Computed values

Q: What does DD-RSH-CAM give for silicon tetrabromide (I-42m, #121)?
A: The calculated bandgap is 7.61 eV.